First-principles data

crystal & space group & system & functional & remark & result \\
\hline
solid C16H48SSi8 (SMILES C[Si](C)(C)[Si]1([Si](C)(C)C)S[Si]([Si](C)(C)C)([Si](C)(C)C)[Si](C)(C)[Si]1(C)C) & - & molecular crystal, space group P2/c, 2 formula units per primitive cell & r2SCAN+rVV10//rev-vdW-DF2 & the same calculation in rev-vdW-DF2 missed its lab check on differences between like compounds & static sublimation energy without vibrational contributions 134.0 kJ mol⁻¹; heat of sublimation at 298 K (approximated as static energy − 2RT) 129.1 kJ mol⁻¹ \\
surface reaction SiBr$_{3}$I(ads) → SiBr$_{2}$I(ads) + Br(ads) on C49-TiSi$_{2}$(021) with Si termination (lattice parameters a < c < b) & - & - & r2SCAN+rVV10//rev-vdW-DF2 & not checked against measurements; the surface itself rearranges; a bond is so stretched that an adsorbate may be little more than its pieces & reaction energy with each species adsorbed separately -1.67 eV \\
aluminum and tantalum co-doped o-Hf$_{0.5}$Zr$_{0.5}$O$_{2}$ (Pbcn), dopant contents 12.5% Al and 12.5% Ta of cation sites & - & stress-free, one quasi-random Hf12Zr12Al4Ta4O64 cell & r2SCAN+rVV10 & - & effective coordination number of Ta 5.7; mean bond length of tantalum atoms 1.983 Å; effective coordination number of O 2.8; mean bond length of oxygen atoms 2.046 Å \\
CC(CF3)O adsorbed on Ir(111) & - & - & RPBE//rev-vdW-DF2 & the same calculation in rev-vdW-DF2 missed its lab check & formation energy w.r.t. CH$_{4}$(g) + H$_{2}$O(g) + HF(g) + H$_{2}$(g) 6.89 eV \\
c-Si & - & germanium–zinc complex (GeSi–ZnSi), charge 0, spin 1, about Cs symmetry, nucleus: Si with 1 Zn at 2.33 Å and 3 Si at 2.34 Å, 3.98 Å from the atom with the most spin & DD-PBE0 on HSE06 geometries & the ground state is unsure & Voronoi spin population of the atom 0.015 electrons \\
acid hydrolysis of the Ga–O bond in the Ga$_{2}$O$_{3}$ cluster model Ga(OH)$_{2}$(H$_{2}$O)-OGa(OH)$_{2}$(H$_{2}$O) by aqueous H$_{3}$O⁺ & - & 3 further explicit waters, etchant at 1 mol/L, hydrolysis & r2SCAN-D4/SMD//B3LYP-D4 & this method missed its lab check; the change with temperature is unreliable; the metal has fewer neighbors than in many solids, so may react far more easily than its film; the metal may hold too few waters; ωB97M-V's barriers on metals are below measured ones; forms with a further bridge, which can be much lower, were left out & common logarithm of the transition-state theory (TST) rate per bond per second in 1 molar etchant at 80 °C 7.6; common logarithm of the transition-state theory (TST) rate per bond per second in 1 molar etchant at 160 °C 7.5 \\
Pb at the Σ5 (210)[001] symmetric tilt grain boundary in fcc Al & - & one solute atom per 0.89 nm² & DFT-r2SCAN & only its sign was checked against measurements & ΔW$_{sep}$ per solute atom (Rice-Wang), solute at the most stable site of either fracture surface, negative for embrittlement -1.14 eV; solute-induced change in work of separation, with the solute at its most stable site on either fracture surface -0.20 J/m^2 \\
layered perovskite Sr$_{2}$TiO$_{4}$ (Ruddlesden-Popper) with 1 K in place of Sr and 1 Ta in place of Ti for every 4 formula units & - & lowest arrangement found, stress-free, space group Pmm2, the ideal Ruddlesden-Popper cell's axes a ≤ b & DFT-PBEsol & the same calculation in r2SCAN+rVV10 missed its lab check; the cell is polar, so this may be a frozen ferroelectric's response & soft-mode frequency ω$_{s}$ in the a direction 72 1/cm; soft-mode frequency along the b axis 72 1/cm; ω$_{soft}$ (E ∥ c) 351 1/cm; soft-mode fraction of the ionic dielectric constant along a 0.15; soft-mode fraction of the ionic dielectric constant along b 0.15; fraction of the c-axis ionic permittivity due to the soft mode 0.49 \\
LaIr3Ge2 & P6/mmm & r2SCAN structure & r2SCAN + Boltzmann transport with a constant mean free path & this method missed its lab check; so anisotropic that a polycrystal's value can lie far from the mean & weak-field ordinary Hall coefficient at 295 K with the magnetic field along the a axis 2.61 ×10⁻¹⁰ m³/C; R$_{H}$ (ordinary, B → 0, B ∥ c, T = 295 K, negative if electron-like) -12.0 ×10⁻¹⁰ m³/C; ordinary R$_{H}$ at 295 K (low-field limit, directional average, negative if electron-like) -2.25 ×10⁻¹⁰ m³/C \\
wurtzite CoO(0001) with 5.7 bridging OH per nm² (a model of cobalt's native oxide) versus methylated amorphous SiO2 (a model of SiOCH), with 2.8 Si-CH3 and 1.4 OH per nm² & - & initial uptake of tricarbonyl(2,3-dimethylbutadiene)ruthenium with no inhibitor, precursor at 10 Pa & transition-state theory on optB88-vdW//r2SCAN+rVV10 (no better than guessing on published processes) & r2SCAN+rVV10 missed its lab check on sticking probabilities; first steps on ideal surfaces, not a film's selectivity; one patch of a glass that a learned potential made; the limits are for a further step that takes 1 s or no time; the slab may have a lower form; this approach missed its lab check on selectivity; this method nearly closes the oxide's gap; uptake on SiOCH may be too low; uptake on oxidised Co may be too low & lower limit of log10 of the uptake rate on oxidised Co over that on SiOCH at 250 °C 0.3; lower limit of log10 of the uptake rate on oxidised Co over that on SiOCH at 350 °C 0.4; upper limit of lg(R_Co,ox/R_SiOCH) at T = 250 °C 2.2; upper limit of lg(R_Co,ox/R_SiOCH) at T = 350 °C 2.9 \\
gaseous FeH(CO)2⁻ & - & triplet, anion of: dicarbonylhydridoiron & ωB97X-D3(BJ) & - & Hirshfeld atomic charge of Fe -0.12 e; Hirshfeld atomic charge of H -0.26 e; Hirshfeld group charge per coordinated carbonyl -0.31 e; Hirshfeld spin population on the Fe atom 2.53; Hirshfeld spin population on the H atom 0.02; spin population of each coordinated CO from Hirshfeld analysis -0.27 \\
NH$_{2}$/NH-terminated β-Si$_{3}$N$_{4}$(0001) (6.0 NH$_{2}$/nm², 6.0 NH/nm²) & - & etch step (*N)2(*NH)Si(CH3) + HF(g) → (*N)2SiF(CH3)···*NH2 (HF adding across the Si-N back bond (to *NH)), 1.50 nm² cell & HSE06-D3(BJ)//r2SCAN+rVV10 & - & calculated E$_{g}$ of the thin slab before reaction, surface states included 4.18 eV; vacuum-aligned HOMO level of the starting slab -4.92 eV; vacuum-aligned LUMO level of the starting slab -0.74 eV; calculated thin-slab energy gap at the reaction saddle point, taking surface states into account 4.38 eV; calculated energy gap E$_{g}$ of the thin slab with its surface states after reaction, before product desorption 4.28 eV \\
native copper oxide modeled as Cu$_{2}$O(100) with 5.6 bridging OH nm⁻² & - & reaction O-H* + RuCpEt(CO)2 → O-Ru(C5H5)(CO)2* + C2H6 (RuCpEt(CO)2 = dicarbonyl(cyclopentadienyl)(ethyl)ruthenium), 1.43 nm² cell & r2SCAN+rVV10 & - & Bader charge on the reacting O atom in the transition state -1.10 e; Bader charge on the reacting H atom in the transition state 0.11 e; Bader charge on the reacting Ru atom in the transition state 0.90 e; Bader charge on the reacting C atom in the transition state -0.08 e \\
ZnInGaO4 & R3m & Fe on Ga's site & r2SCAN with HSE06 band edges & this method missed its lab check & most positive stable charge 1 e; lowest stable charge state q 0.00 e \\
gas-phase reaction SiH2(NEt2)2 + HF → SiH2F(NEt2) + HNEt2 & - & - & PBE0-D3(BJ) & not checked against measurements & reaction enthalpy change, ΔH$_{rxn}$ (298 K) -82.6 kJ mol⁻¹; entropy of reaction, ΔS$_{rxn}$ (T = 298 K, P = 1 bar) 39 J/(mol K) \\
densified glassy SiO$_{2}$ & - & one He atom, at one cell's lowest site, centred 2.86 Å from the nearest atom of the undisturbed glass, closest contact He to O 2.87 Å, at rest & r2SCAN+rVV10 & the glass is a bond-switching model & guest harm. vib. freq. (highest, glass fixed) 160 1/cm; 2nd highest guest harmonic frequency in the frozen-host approximation 130 1/cm; 3rd highest harmonic eigenfrequency of the guest with the glass immobilised 80 1/cm \\